Simulation summary

MoSTe (space group Cm, monoclinic), +1.5% uniaxial strain along [010]; rVV10 (remark: without LO-TO splitting); top optical phonon 383 cm-1
AgCuIn2S2Te2 (space group C2); r²SCAN+D4; calculated band gap 0.38 eV